Simulation summary

- a-InGaZnO4 (low density, 5.53 g/cc), Zn atom (bonded to 4 O; 2.87 Å from the defect) at interstitial H (charge -1; as H on metal; nearest metals Ga at 1.6 Å, In at 2.5 Å, In at 2.5 Å, Zn at 2.6 Å and Ga at 2.6 Å): HSE06 on r²SCAN geometries (remark: such values missed their lab check; a learned potential made the glass; usually not the lowest form at this charge; the sign means little, as η is near 1) ⁶⁷Zn NQCC (C_Q) -23.4 MHz